Computed values

PBE gives the (001) surface of TaGe2 (Fddd) (4.4 Å film) a work function of 4.10 eV.

PBE gives the (11-20) surface of TiMoC (P3m1) (6.0 Å film) a work function of 3.52 eV.

PBEsol predicts that the Nb_{V} defect in a sheet of VSe2 (+1.5% in-plane biaxial strain, 8.33% Nb doping) (remark: not the ground state) has a work function of 5.03 eV.

LDA predicts that the (001) surface of rock-salt ZrN (Fm-3m) (15.9 Å film) has a work function of 2.73 eV. Experiment gives ZrN (Fm-3m) a work function of 3.9 eV.

PBEsol gives a (010) slab of FeNiB2 (Pmn2_1, orthorhombic) (thickness t = 5.2 Å) a work function of 4.64 eV.

LDA gives a 2D sheet of WMoTe4 (Pmn2_1, orthorhombic) (thickness 1 layer) a work function of 3.97 eV.

PBE gives a (001) slab of IrCo2 (C2/c, monoclinic) (thickness t = 6.3 Å) a work function of 5.13 eV.

PBE predicts that a (111) slab of Mg2Pb (Fm-3m, cubic) (thickness t = 15.9 Å) has a work function of 3.35 eV.

LDA gives a (010) slab of Ag2Ni3Sn2 (Cm, monoclinic) (thickness t = 6.0 Å) a work function of 4.73 eV.

r²SCAN+D3(BJ) predicts that a (010) slab of Ta2NbWMo2 (Cmm2, orthorhombic) (thickness t = 6.9 Å) has a work function of 4.81 eV.

PBE gives a (100) slab of PtNiGeSi (P2_1, monoclinic) (thickness t = 14.6 Å) a work function of 4.66 eV.

r²SCAN+rVV10 gives a 2D sheet of NbZrS2Te2 (P2/m, monoclinic) (N = 2 layers) a work function of 4.92 eV.

PBEsol gives the (110) surface of L10 NiFe (P4/mmm) (7.0 Å film) a work function of 4.75 eV.

PBE gives a (10-10) slab of hcp Hf (P6_3/mmc, hexagonal) (thickness t = 8.2 Å) a work function of 3.87 eV. Experimentally, Hf (P63/mmc) has a work function of 3.53 eV (thermionic).

PBEsol predicts that a (001) slab of WMo2Si6 (C222, orthorhombic) (thickness t = 6.6 Å) has a work function of 4.32 eV.

LDA predicts that a (100) slab of LaFe2Si2 (I4/mmm, tetragonal) (thickness t = 8.1 Å) (remark: doubtful) has a work function of 4.37 eV.

LDA predicts that the (100) surface of FeCl2 (P42/mnm) (11.9 Å film) (remark: not the ground state) has a work function of 5.71 eV.

PBEsol+D3 predicts that a sheet of Ga2SbAs (P4mm) (1 layer) (remark: doubtful) has a work function of 4.56 eV.

PBE predicts that a (110) film of RuAl (about 12 Å thick, with Ti for the outermost Al) has a work function of 4.69 eV.

PBEsol gives a (11-20) slab of α-Zr (thickness t = 9.7 Å) a work function of 3.18 eV. In experiments on Zr (P63/mmc), the work function is 4.05 eV (thermionic).

LDA predicts that the (010) surface of NiSi (Pmmn) (9.8 Å film) has a work function of 5.03 eV. In the lab, NiSi (Pnma) shows a work function of 4.84 eV.

PBEsol predicts that the (110) surface of WMoN (I41md) (4.5 Å film) has a work function of 4.27 eV.

PBE predicts that the Bi_{Te}⁰ defect (next to 1 Bi and 2 Sb) in a sheet of BiSbTe3 (calculated in a cell of 20 atoms) (remark: doubtful) has a work function of 5.10 eV.

PBE predicts that a (010) slab of TaNb2CN2 (Imm2, orthorhombic) (thickness t = 4.4 Å) has a work function of 3.26 eV.